Simulation summary

isolated neutral K–Co atom pair, lowest electronic state found, relative to the separate atoms / scalar-relativistic ωB97M-V (remark: not checked against measurements) / interaction energy (0.5 Å apart): 982.8 eV / interaction energy (0.6 Å apart): 531.1 eV / interaction energy (0.7 Å apart): 288.4 eV / interaction energy (0.8 Å apart): 165.5 eV / interaction energy (0.9 Å apart): 100.1 eV / interaction energy (1 Å apart): 62.87 eV
isolated neutral Na–Pt atom pair, lowest electronic state found, relative to the separate atoms / scalar-relativistic ωB97M-V (remark: not checked against measurements) / interaction energy (0.6 Å apart): 702.5 eV / interaction energy (0.7 Å apart): 412.0 eV / interaction energy (0.8 Å apart): 252.5 eV
an isolated pair of neutral Ne and Sc atoms, lowest electronic state found, relative to the separate atoms / scalar-relativistic Hartree-Fock (remark: not checked against measurements) / interaction energy (0.9 Å apart): 71.68 eV / interaction energy (1 Å apart): 49.63 eV / interaction energy (1.1 Å apart): 34.18 eV / interaction energy (1.2 Å apart): 23.04 eV / interaction energy (1.3 Å apart): 15.24 eV / interaction energy (1.4 Å apart): 9.983 eV
isolated neutral B–Nb atom pair, lowest electronic state found, relative to the separate atoms / scalar-relativistic Hartree-Fock (remark: not checked against measurements) / interaction energy (0.125 Å apart): 9548.6 eV / interaction energy (0.15 Å apart): 6895.9 eV / interaction energy (0.2 Å apart): 4028.0 eV / interaction energy (0.25 Å apart): 2620.3 eV / interaction energy (0.3 Å apart): 1774.7 eV / interaction energy (0.35 Å apart): 1221.9 eV
isolated neutral Pb–Bi atom pair, lowest electronic state found, relative to the separate atoms / scalar-relativistic ωB97M-V (remark: not checked against measurements) / interaction energy (0.45 Å apart): 8682.8 eV / interaction energy (0.5 Å apart): 6114.0 eV / interaction energy (0.6 Å apart): 3302.6 eV / interaction energy (0.7 Å apart): 1917.4 eV / interaction energy (0.8 Å apart): 1156.0 eV / interaction energy (0.9 Å apart): 720.1 eV
isolated neutral Cr–Tl atom pair, lowest electronic state found, relative to the separate atoms / scalar-relativistic CCSD(T) (remark: not checked against measurements; lacks spin-orbit coupling, which matters here; less sure, as one determinant describes the pair poorly) / interaction energy (1.5 Å apart): 25.20 eV
an isolated pair of neutral Sr and Tl atoms, lowest electronic state found, relative to the separate atoms / scalar-relativistic ωB97M-V (remark: not checked against measurements; lacks spin-orbit coupling, which matters here) / interaction energy (1.1 Å apart): 179.5 eV / interaction energy (1.2 Å apart): 120.0 eV / interaction energy (1.3 Å apart): 81.85 eV / interaction energy (1.4 Å apart): 56.74 eV / interaction energy (1.5 Å apart): 39.87 eV / interaction energy (1.6 Å apart): 28.35 eV
isolated neutral P–Os atom pair, lowest electronic state found, relative to the separate atoms / scalar-relativistic CCSD(T) (remark: not checked against measurements; lacks spin-orbit coupling, which matters here) / interaction energy (0.9 Å apart): 196.3 eV / interaction energy (1 Å apart): 121.3 eV / interaction energy (1.1 Å apart): 74.53 eV / interaction energy (1.2 Å apart): 45.74 eV / interaction energy (1.3 Å apart): 27.59 eV / interaction energy (1.4 Å apart): 15.20 eV
isolated neutral Ti–Re atom pair, lowest electronic state found, relative to the separate atoms / scalar-relativistic ωB97M-V (remark: not checked against measurements) / interaction energy (0.3 Å apart): 9247.7 eV / interaction energy (0.35 Å apart): 6175.6 eV / interaction energy (0.4 Å apart): 4219.1 eV / interaction energy (0.45 Å apart): 2947.2 eV / interaction energy (0.5 Å apart): 2112.1 eV / interaction energy (0.6 Å apart): 1154.8 eV
isolated neutral Li–Cr atom pair, lowest electronic state found, relative to the separate atoms / scalar-relativistic MP2 (remark: not checked against measurements) / interaction energy (0.3 Å apart): 700.5 eV / interaction energy (0.35 Å apart): 477.5 eV / interaction energy (0.4 Å apart): 336.9 eV / interaction energy (0.45 Å apart): 245.5 eV / interaction energy (0.5 Å apart): 184.2 eV / interaction energy (0.6 Å apart): 110.5 eV
isolated neutral Ge–Ta atom pair, lowest electronic state found, relative to the separate atoms / scalar-relativistic ωB97M-V (remark: not checked against measurements) / interaction energy (0.8 Å apart): 465.7 eV / interaction energy (0.9 Å apart): 283.2 eV
isolated neutral Si–I atom pair, lowest electronic state found, relative to the separate atoms / scalar-relativistic MP2 (remark: not checked against measurements) / interaction energy (1.6 Å apart): 11.28 eV / interaction energy (1.8 Å apart): 2.622 eV / interaction energy (2 Å apart): -1.293 eV / interaction energy (2.2 Å apart): -2.847 eV